Formula & Symmetry & Case & Theory & Remark & Surface formation energy [J/m^2] \\
\hline
trigonal MnTiSb$_2$ & P$\bar{3}$m1, #164 & (11$\bar{2}$0) slab, d$_{slab}$ = 8.0 Å & PBEsol & doubtful: it includes the strain energy of another functional's geometry & 1.18 \\